Computed values

RPBE run on antimony diffusion along the Σ11 (113)[1-10] symmetric tilt grain boundary in face-centered cubic rhodium (remark: the same calculation in r2SCAN missed its lab check) finished: activation energy including any defect formation (along [1-10]) = 2.04 eV, activation energy including any defect formation (along [33-2]) = 2.82 eV, activation energy in the easiest direction minus the bulk's = -1.07 eV, activation energy in the easiest direction minus the bulk's, plus the segregation energy = -1.37 eV
r²SCAN+rVV10 run on Al-doped monoclinic Hf0.25Zr0.75O2 (P21/c) with Al on 12.5% of cation sites and charge-compensating vacancies on 3.12% of O sites, stress-free, one quasi-random Zr21Hf7Al4O62 cell (remark: not checked against measurements) finished: mean optical permittivity = 4.64
PBEsol ΔSCF on r²SCAN+rVV10 geometries run on bare Ni(111) slab, surface Ni atom (bonded to 9 Ni, and to Cl of the adsorbate; level with the adsorbate-free surface's top heavy atom; one of 7 alike) beside the adsorbed product of the step MoCl5 → MoCl4* + Cl*, coverage 1.20 per nm² (remark: its lab check passed, but had no case like this; the product may have lower forms; about the mean of a spin-split line) finished: core-level Ni 2p3/2 binding-energy shift (relative to the substrate's own line) = -0.44 eV
harmonic transition-state theory on r²SCAN+rVV10//rev-vdW-DF2 run on Mo(HBr)NBr3_ads → MoNBr3_ads + HBr_ads on Mo2N(001) (β phase, Mo/N surface termination) (remark: the same calculation in rev-vdW-DF2 missed its lab check on barriers; the program warned about an electronic state; no saddle was found on the path) finished: log10 of the forward rate constant in s⁻¹ (200 °C) = 9.3, log10 of the forward rate constant in s⁻¹ (300 °C) = 10.2, log10 of the forward rate constant in s⁻¹ (400 °C) = 10.9, log10 of the backward rate constant in s⁻¹ (300 °C, per site at unit coverages) = 9.1
optB86b-vdW run on bilayer of GaSe-type GaInS2 (S-Ga-In-S from the bottom) on HfSe2 midway between AbC AccA and AbC BaaB stacking, sites lettered from the bottom, anions in capitals, strained to a common lattice (remark: not checked against measurements; sensitive to the choice of valence shells) finished: energy relative to AbC AccA stacking = 19.44 meV per unit cell, interlayer spacing between the facing atomic planes = 3.201 Å
HISS run on regular Si-Si bond with added H and OH near the interface of SiO2 on Si(001), 0.2 Å into the amorphous SiO2 from interface 2 (remark: one site in one model; a lower structure may be missing; its depth differs with its charge; not checked against measurements) finished: binding energy (positive if bound) relative to a free H atom and a free OH radical (charge 0 before and after) = 5.41 eV, binding energy (positive if bound) relative to a free H atom and a free OH radical (Fermi level at the VBM of Si) = 5.41 eV, binding energy (positive if bound) relative to a free H atom and a free OH radical (Fermi level at mid-gap of Si) = 5.41 eV, binding energy (positive if bound) relative to a free H atom and a free OH radical (Fermi level at the CBM of Si) = 5.41 eV
r²SCAN+rVV10//rev-vdW-DF2 run on reaction Sc(acac)3(g) + 1/3 Si3H8(g) → ScSi(s) + 9/4 CH3C(O)CHCCH2(g) + 15/4 CO(g) + 61/12 H2(g), acac: acetylacetonate (remark: this method missed its lab check, putting depositions too far uphill) finished: electronic reaction energy = 15.88 eV, reaction free energy with each gas at 1 bar (200 °C) = 7.70 eV, reaction free energy with each gas at 1 bar (300 °C) = 6.27 eV, reaction free energy with each gas at 1 bar (400 °C) = 4.84 eV
PBE0-D3(BJ) on r²SCAN+rVV10 geometries run on non-crystalline HfAl2O5, reaction Hf-O + HBr → Hf-Br + H-O of one molecule with one Hf-O bond, at one 2.04 Å bond picked for a low transition state and for a low product, with the attacked Hf bonded to 7 O, and the leaving O to 3 Hf at angles of 99° and 111° to the bond (remark: a learned potential made the glass) finished: theoretical gap of the cell at Γ (before the molecule comes) = 6.58 eV